Simulation summary

At the HISS level, the Nb-Ni-Ir-Pt compound NbNiIrPt (Pmmm, no. 47) shows a D(E) averaged from about 0.2 eV below to about 0.2 eV above EF of 0.222 states/eV per atom and a mean Fermi velocity ⟨vF⟩ of 5.249 10⁵ m/s.